Calculated properties

crystal, symmetry, case, method, result
CsNa2TaSe3O, Cm, -, DFT (r2SCAN), mean atomic volume 29.0 Å³ per atom
EuFCl, "P4/nmm, tetragonal", -1% uniaxial strain along [001], r2SCANh, magnetization M 2.33 μB per atom